r2SCAN run on YScPd4Al2 (P-6m2, No. 187) finished: E_f = -0.94 eV/atom
r2SCAN run on Rh2TiSb (I4/mmm, No. 139) finished: calculated bandgap = 0.00 eV
HSE06 run on UNb2O6 (C2/m) finished: calculated minimum direct energy gap = 1.86 eV
r2SCAN run on VCuGaAl (Pmmm) finished: mean atoms-in-molecules (AIM) basin volume for V = 12.0 Å^3, mean atoms-in-molecules (AIM) basin volume for Cu = 15.1 Å^3, mean atoms-in-molecules (AIM) basin volume for Ga = 16.4 Å^3, mean atoms-in-molecules (AIM) basin volume for Al = 9.8 Å^3